Calculated properties

Compound & Method & Remark & log10 k$_{fwd}$ (s⁻¹) at 200 °C & log10 k$_{fwd}$ (s⁻¹) at 300 °C & log10 k$_{fwd}$ (s⁻¹) at 400 °C & log10 of the backward rate constant in site⁻¹ s⁻¹ at 300 °C and unit coverages & log10 of the reactive sticking coefficient at 300 °C \\
\hline
bond scission of adsorbed BF$_{3}$ that gives BF$_{2}$* and F* on molybdenum (110) & harmonic transition-state theory on rev-vdW-DF2 & this method missed its lab check on barriers & 9.2 & 9.9 & 10.3 & 9.5 & -1.0 \\